DFT results

Q: What does HSE give for ordered Mg₁.₅Zn₀.₅Cu (space group Cmmm, #65)?
A: The N(E) within ~0.2 eV of EF is 0.243 states/eV per atom.

Task: estimate the r2SCAN+D3(BJ) result for ordered SnS₀.₅SeTe₀.₅ (space group P3m1, #156) (remark: without LO-TO splitting).
Answer: highest-frequency Γ mode without LO–TO splitting 297 cm-1

Task: estimate the GGA-PBEsol result for ordered Mg₀.₇₅Hg₀.₂₅O (space group P6̄m2, #187).
Answer: elastic stiffness c11 144.3 GPa, elastic stiffness c12 149.3 GPa, elastic stiffness c13 80.34 GPa, elastic stiffness c33 141.4 GPa, elastic stiffness c44 44.97 GPa and Hill-averaged shear modulus GH 16.57 GPa

Task: estimate the OFR2 result for Cr₃Al (space group Fm3̄m, #225) (same cell size and shape as Co₃Al) (remark: doubtful).
Answer: calculated Eg 0.0 eV

Q: What does r2SCAN+rVV10 give for PbSbO₂I (space group P2₁/m, #11)?
A: The effective mass of electrons is 0.79 mₑ.

Q: What does EAM (force field) give for Ti₅Pt₃ (space group P4̄m2, #115)?
A: The V/N is 17 A^3/atom.

Q: What does HSE06+D3(BJ) give for Nb₂CdCl₆ (space group C2/m, #12)?
A: The ΔEf is -1.2 eV/atom.

Q: What does vdW-DF-cx give for ordered Cd₀.₂Zn₀.₈Se₀.₈Te₀.₂ (space group Imm2, #44) (remark: doubtful: it includes the strain energy of another functional's geometry)?
A: The ΔEf is -0.5 eV/atom.

Task: estimate the HSE result for SrPdAuSi2 (space group F222).
Answer: N(E) within ~0.4 eV of EF 0.350 states/eV per atom

Q: What does HSE give for Rh₂In₂Sn (space group P3̄m1, #164) ((0001) plane strained biaxially by +3%)?
A: The V/N is 20 A^3/atom.

Q: What does PET-OMAD-S (machine-learned potential) give for Rb₂LaBiTe₂S₂ (space group P2/m, #10)?
A: The Hill-averaged shear modulus GH is 14.61 GPa, the polycrystalline Young's modulus (Hill) is 37.38 GPa, the maximum zone-centre vibrational frequency of the computational cell is 187.7 cm-1, the Poisson's ratio from the Hill-averaged bulk and shear moduli is 0.279, the polycrystalline P-wave velocity is 3.075 km s⁻¹ and the vt (polycrystal) is 1.703 km s⁻¹.

Task: estimate the B3PW91 result for ordered Mg₀.₅Cd₀.₅O (space group R3̄m, #166).
Answer: calculated minimum vertical band gap 3.680 eV

Q: What does GW (G₀W₀@r2SCAN) give for Na₂HgSe₂ (space group I4/mmm, #139) ((001) plane strained biaxially by -0.8%)?
A: The calculated minimum vertical band gap is 3.122 eV.

Q: What does r2SCAN+D3(BJ)-ATM+SOC give for Ag₃TaSSe₃ (space group R3m, #160) (-2.25% (0001) biaxial strain, out-of-plane dimension fixed)?
A: The calculated minimum vertical band gap is 2.254 eV.

Task: estimate the GGA-PBEsol result for In5GaS8 (space group I-4).
Answer: V/N 23 A^3/atom

Q: What does GGA-PBEsol give for CuYTe2 (space group I-42d) (on the lattice of CuInTe2) (remark: without LO-TO splitting)?
A: The highest-frequency Γ mode without LO–TO splitting is 207 cm-1.